DFT results

formula	space group	system	method	remark	result
(111)-oriented cubic Co surface	Fm3̄m	film thickness 14.0 Å	r2SCAN	-	DOS within ~0.2 eV of EF 0.688 states/eV per atom; spin polarization near EF -63.07 %; maximum spin magnetic moment on a single atom 1.961 μ_B
trigonal silver manganese selenide (AgMnSe₂)	P3̄m1	-	HSE06	-	DOS within ~0.2 eV of EF 0.287 states/eV per atom; spin polarization near EF 99.93 %; maximum spin magnetic moment on a single atom 4.356 μ_B
BaMg2Au	R3m	(11-20) surface, 7.2 Å film	AM05	-	DOS within ~0.2 eV of EF 0.549 states/eV per atom
tetragonal zirconium platinum silicide (ZrPt₇Si₂)	I4/mmm	(100) surface, film thickness 7.9 Å	HSE06	-	DOS within ~0.2 eV of EF 0.251 states/eV per atom
monoclinic tungsten aluminum oxide (WAlO₄)	P2₁/c	(010) surface, film thickness 6.8 Å	TM	-	DOS within ~0.2 eV of EF 0.425 states/eV per atom
(100)-oriented tetragonal intermetallic V₃Mo₄ surface	I4/mmm	film thickness 6.1 Å	LDA	-	DOS within ~0.2 eV of EF 1.238 states/eV per atom
(100)-oriented orthorhombic NiSbAs surface	Pmn2₁	film thickness 9.3 Å	HSE06	-	DOS within ~0.2 eV of EF 0.286 states/eV per atom
tetragonal barium palladium copper antimonide (BaPdCuSb₂)	P4/nmm	(100) surface, film thickness 4.7 Å	LDA	doubtful	DOS within ~0.2 eV of EF 0.440 states/eV per atom
(100)-oriented tetragonal intermetallic SrLa₂Sn₂ surface	P4/mbm	film thickness 4.5 Å	r2SCAN	-	DOS within ~0.2 eV of EF 1.002 states/eV per atom
tetragonal intermetallic ZnAl₃	P4/mmm	-	r2SCAN+D3(BJ)-ATM	-	DOS within ~0.2 eV of EF 0.367 states/eV per atom
Pd8SnAs2	P-1	(100) surface, 8.9 Å film	BEEF-vdW	-	DOS within ~0.2 eV of EF 0.439 states/eV per atom
hexagonal copper germanide (Cu₃Ge)	P6₃/mmc	-	PBEsol	-	DOS within ~0.2 eV of EF 0.279 states/eV per atom
(001)-oriented monoclinic intermetallic NbIr surface	P2₁/m	film thickness 9.8 Å	HSE06	-	DOS within ~0.2 eV of EF 0.585 states/eV per atom
VWAsP	Pmn21	(010) surface, 11.4 Å film	HSE06	-	DOS within ~0.2 eV of EF 0.362 states/eV per atom
Hf3IrAu2Al3	P-62m	(10-10) surface, 11.6 Å film	HISS	-	DOS within ~0.2 eV of EF 0.311 states/eV per atom
intermetallic Fe₇Ni₂	-	(0001)-oriented film, ~7 Å slab cut parallel to the {111} planes of the cubic parent structure	LDA	-	DOS within ~0.2 eV of EF 1.678 states/eV per atom; spin polarization near EF -30.51 %; maximum spin magnetic moment on a single atom 2.676 μ_B